Calculated properties

We ran PET-OMat-S (machine-learned potential) on AlCo2Cu5 (space group C2/m) and found that its formation energy is 0.02 eV/atom. We ran DFT-HSE06 on HfZrCo₂Pd₂Zn₂ (space group P-4m2) (remark: doubtful: it includes the strain energy of another functional's geometry) and found that its formation energy is -0.33 eV/atom. When Tl₂AsBi (space group I-42d) is calculated with SevenNet-0 (machine-learned potential), the formation energy is 0.17 eV/atom. When the vanadium chromium germanide V₃Cr₃Ge₂ (space group Pmm2) is calculated with PET-OMat-S (machine-learned potential), the formation energy is -0.26 eV/atom. We ran DFT-PBEsol on NaAlSiS₄ (space group I-4) and found that its formation energy is -0.98 eV/atom. When the Ru-Au compound Ru₄Au₅ (space group I4/mmm) is calculated with DFT-r2SCAN, the formation energy is 0.32 eV/atom. We ran DFT (LDA) on AgTeS₂ (space group Pmn2₁) (remark: doubtful: it includes the strain energy of another functional's geometry) and found that its formation energy is -0.01 eV/atom. We ran DFT (LDA) on AgSbS₂ (space group Pnma) (remark: doubtful: it includes the strain energy of another functional's geometry) and found that its formation energy is -0.24 eV/atom. In experiments on AgSbS2 (phase not stated), the formation enthalpy is -103 kJ/mol (298 K, EMF).